DFT results

the reaction Si2H6* → 2 SiH3* on Si-terminated Mo3Si(110) by harmonic transition-state theory on r2SCAN+rVV10//rev-vdW-DF2 (remark: the same calculation in rev-vdW-DF2 missed its lab check on barriers; an earlier saddle may be higher) -> log10 of the reverse rate coefficient in s⁻¹ per surface site at 300 °C, for unit coverages of the reacting species 3.3, log10 of the fraction of gas-phase collisions with the surface that lead to reaction at 300 °C 0.0
the reaction N2H4* + O* → NH2NH* + OH* on Mo/N-terminated β-Mo2N(001) by harmonic transition-state theory on rev-vdW-DF2 (remark: this method missed its lab check on barriers) -> log10 of the reverse rate coefficient in s⁻¹ per surface site at 300 °C, for unit coverages of the reacting species 10.4
SiCl₂I₂* dissociation into SiClI₂* and Cl* on the Si-terminated C49-TiSi₂(021) surface (a < c < b) by harmonic transition-state theory on rev-vdW-DF2 (remark: this method missed its lab check on barriers; the surface itself rearranges; an adsorbate has partly split; a lower path, on which other bonds change too, may exist) -> log10 of the reverse rate coefficient in s⁻¹ per surface site at 300 °C, for unit coverages of the reacting species -4.8
surface reaction AlH(N(CH₃)₂)(ads) → Al(N(CH₃)₂)(ads) + H(ads) on Mo(110) by harmonic transition-state theory on RPBE//rev-vdW-DF2 -> log10 of the reverse rate coefficient in s⁻¹ per surface site at 300 °C, for unit coverages of the reacting species 10.7
SiHI₃(ads) → SiI₃(ads) + H(ads) on Si-terminated IrSi(011) (axes b < a < c) by harmonic transition-state theory on rev-vdW-DF2 (remark: this method missed its lab check on barriers; the path may rise further; it probably has a faster way to split; only an estimate, as no saddle converged; a reactant or product has no intact minimum; further bonds break past the saddle) -> log10 of the reverse rate coefficient in s⁻¹ per surface site at 300 °C, for unit coverages of the reacting species -1.4
reaction cyclo[CCHCHCHCH]* → CHCHCHCHC* on Si-terminated tetragonal MoSi2(112) by harmonic transition-state theory on optB88-vdW//rev-vdW-DF2 (remark: the same calculation in rev-vdW-DF2 missed its lab check on barriers; the surface itself rearranges; the barrier may be too low, as DFT didn't follow the whole path) -> 300 °C reverse rate constant, log10(k/s⁻¹) 3.7
decomposition of adsorbed SiH₃CH₃ to adsorbed CH₃ and adsorbed SiH₃ on the Ru(0001) surface by harmonic transition-state theory on r2SCAN+rVV10//rev-vdW-DF2 (remark: the same calculation in rev-vdW-DF2 missed its lab check on barriers; it probably has a faster way to split; only an estimate, as no saddle converged; a reactant or product has no intact minimum) -> log10 of the reverse rate coefficient in s⁻¹ per surface site at 300 °C, for unit coverages of the reacting species 4.9
the reaction SiI3N(C(CH3)(NCH3))(CH3)* → Me-amd* + SiI3* on Sc/Si-terminated ScSi(010) (axes c < a < b), Me-amd: N,N'-dimethylacetamidinate by harmonic transition-state theory on r2SCAN+rVV10//rev-vdW-DF2 (remark: the same calculation in rev-vdW-DF2 missed its lab check on barriers; the program warned about an electronic state; it probably has a faster way to split; only an estimate, as no saddle converged; a reactant or product has no intact minimum) -> log10 of the reverse rate coefficient in s⁻¹ per surface site at 300 °C, for unit coverages of the reacting species -16.4
reaction Ru(acac)2(CO)2* → Ru(CH3C(O)CC(CH3)O)(acac)(CO)2* + H* on Ru/Si-terminated CsCl-type RuSi(110), acac: acetylacetonate by harmonic transition-state theory on RPBE//rev-vdW-DF2 -> log10 of the reverse rate coefficient in s⁻¹ per surface site at 300 °C, for unit coverages of the reacting species -4.6, log10 of the fraction of gas-phase collisions with the surface that lead to reaction at 300 °C -36.5
surface reaction Ni(CH₃C(O)CHC(CH₂)O)(acac)(ads) → Ni(acac)(ads) + CH₃C(O)CHC(CH₂)O(ads) on the Ni/Si termination of NiSi(111), acac: acetylacetonate by harmonic transition-state theory on rev-vdW-DF2 (remark: this method missed its lab check on barriers; the surface itself rearranges; close to its periodic image, so may depend on the cell's size; the barrier may be too low, as DFT didn't follow the whole path) -> log10 of the reverse rate coefficient in s⁻¹ per surface site at 300 °C, for unit coverages of the reacting species -1.1
HCHO(ads) → CH₂(ads) + O(ads) on Si-terminated PtSi(011) (axes b < a < c) by harmonic transition-state theory on RPBE//rev-vdW-DF2 (remark: the surface itself rearranges) -> log10 of the reverse rate coefficient in s⁻¹ per surface site at 300 °C, for unit coverages of the reacting species 7.2
surface reaction Cl₂* → 2 Cl* over the Si-terminated (10-12) plane of NbSi₂ by harmonic transition-state theory on r2SCAN+rVV10//rev-vdW-DF2 (remark: the same calculation in rev-vdW-DF2 missed its lab check on barriers; no saddle, as the path falls straight to the products; a reactant or product has no intact minimum) -> log10 of the reverse rate coefficient in s⁻¹ per surface site at 300 °C, for unit coverages of the reacting species -23.8
decomposition of adsorbed COH to adsorbed OH and adsorbed atomic carbon on the Cu(111) surface by harmonic transition-state theory on r2SCAN+rVV10//rev-vdW-DF2 (remark: the same calculation in rev-vdW-DF2 missed its lab check on barriers; a lower minimum than the products' lies just after the saddle) -> log10 of the reverse rate coefficient in s⁻¹ per surface site at 300 °C, for unit coverages of the reacting species 1.4
Al(CH₃CH(CH₂)CH₃)3(ad) + TiI₄(ad) → Al(CH₃CH(CH₂)CH₃)3I(ad) + TiI₃(ad) on γ-TiAl(110) (Al-terminated) by harmonic transition-state theory on optB88-vdW//rev-vdW-DF2 (remark: the same calculation in rev-vdW-DF2 missed its lab check on barriers; the program warned about an electronic state; close to its periodic image, so may depend on the cell's size; only an estimate, as no saddle converged) -> log10 of the reverse rate coefficient in s⁻¹ per surface site at 300 °C, for unit coverages of the reacting species -0.5
the reaction Al(CH3)Cl2* → AlCl2* + CH3* on W(110) by harmonic transition-state theory on optB88-vdW//rev-vdW-DF2 (remark: the same calculation in rev-vdW-DF2 missed its lab check on barriers; a pose with a barely broken bond is lower; no saddle, as the path falls straight to the products) -> log10 of the reverse rate coefficient in s⁻¹ per surface site at 300 °C, for unit coverages of the reacting species 9.7
decomposition of adsorbed Co(CH₂CCH₂)(CO)₃ to adsorbed Co(CO)₃ and adsorbed CH₂CCH₂ on the Co(0001) surface by harmonic transition-state theory on RPBE//rev-vdW-DF2 (remark: a ligand is bound by another atom than usual; the program warned about an electronic state) -> log10 of the reverse rate coefficient in s⁻¹ per surface site at 300 °C, for unit coverages of the reacting species 4.8
the reaction Al(CH3)3I* → Al(CH3)2I* + CH3* on Al/Sc-terminated Al3Sc(111) by harmonic transition-state theory on r2SCAN+rVV10//rev-vdW-DF2 (remark: the same calculation in rev-vdW-DF2 missed its lab check on barriers; no saddle, as the path falls straight to the products) -> log10 of the reverse rate coefficient in s⁻¹ per surface site at 300 °C, for unit coverages of the reacting species 5.1
the reaction Al(CH3CH(CH2)CH3)2* + TaBr5* → Al(CH3CH(CH2)CH3)2Br* + TaBr4* on Al-terminated Al3Ta(110) by harmonic transition-state theory on r2SCAN+rVV10//rev-vdW-DF2 (remark: the same calculation in rev-vdW-DF2 missed its lab check on barriers) -> log10 of the reverse rate coefficient in s⁻¹ per surface site at 300 °C, for unit coverages of the reacting species 0.4
the reaction SiF2N(CH3)2* → N(CH3)2* + SiF2* on Ni-terminated δ-Ni2Si(100) (axes b < a < c) by harmonic transition-state theory on rev-vdW-DF2 (remark: this method missed its lab check on barriers; a lower minimum than the products' lies just after the saddle) -> log10 of the reverse rate coefficient in s⁻¹ per surface site at 300 °C, for unit coverages of the reacting species 8.0
SiCl₃N(C(CH₃)(NCH₃))(CH₃)* → Me-amd* + SiCl₃* on Si-terminated RhSi(011) (MnP-type, b < a < c), Me-amd: N,N'-dimethylacetamidinate by harmonic transition-state theory on RPBE//rev-vdW-DF2 (remark: a lower path, on which other bonds change too, may exist; only an estimate, as no saddle converged) -> log10 of the reverse rate coefficient in s⁻¹ per surface site at 300 °C, for unit coverages of the reacting species -9.9, log10 of the fraction of gas-phase collisions with the surface that lead to reaction at 300 °C -22.2
reaction Ti(N(CH3)2)CpN* + H* → TiCpN* + HN(CH3)2* on N/Ti-terminated TiN(100) by harmonic transition-state theory on RPBE//rev-vdW-DF2 (remark: the saddle is only one stage's, and another may be higher; a lower minimum than the products' lies just after the saddle; DFT didn't follow the whole path) -> log10 of the reverse rate coefficient in s⁻¹ per surface site at 300 °C, for unit coverages of the reacting species 9.4
SiHCl₃* dissociation to SiCl₃* + H* on the CoSi₂(110) surface exposing both Co and Si by harmonic transition-state theory on r2SCAN+rVV10//rev-vdW-DF2 (remark: the same calculation in rev-vdW-DF2 missed its lab check on barriers; it probably has a faster way to split; no saddle was found on the path) -> log10 of the reverse rate coefficient in s⁻¹ per surface site at 300 °C, for unit coverages of the reacting species 3.8, log10 of the fraction of gas-phase collisions with the surface that lead to reaction at 300 °C -0.1
dissociation of adsorbed Al(Me-amd)I2 into adsorbed AlI₂ and adsorbed Me-amd on the Al/Ni-terminated (110) surface of NiAl, Me-amd: N,N'-dimethylacetamidinate by harmonic transition-state theory on RPBE//rev-vdW-DF2 -> log10 of the reverse rate coefficient in s⁻¹ per surface site at 300 °C, for unit coverages of the reacting species 7.1, log10 of the fraction of gas-phase collisions with the surface that lead to reaction at 300 °C -14.4
reaction Al(C2H5)* + H* → Al* + C2H6* on Al-terminated θ-CuAl2(001) by harmonic transition-state theory on r2SCAN+rVV10//rev-vdW-DF2 (remark: the same calculation in rev-vdW-DF2 missed its lab check on barriers) -> log10 of the reverse rate coefficient in s⁻¹ per surface site at 300 °C, for unit coverages of the reacting species -4.0